Simulation summary

r²SCAN+rVV10 gives AsH3 on the bare NiAl(110) surface (molecular adsorption, coverage 1.08 nm⁻²) (remark: at best metastable, as a reacted form is lower in r2SCAN+rVV10) a shortest bond from adsorbate As to surface Ni of 2.30 angstrom and a largest adsorption-induced change in As-H bond length of -0.004 angstrom.